Computed values

When amorphous Nb35Ti35Ta30 oxide is calculated with r2SCAN+rVV10 (remark: a learned potential made the glass), the 300 K min. thermal conductivity (Cahill-Pohl) is 0.89 W/m·K, the high-temperature minimum thermal conductivity (Cahill model) is 0.98 W/m·K, the P-wave velocity V<sub>P</sub> is 4.74 km s⁻¹ and the shear-wave velocity V<sub>S</sub> is 2.59 km s⁻¹.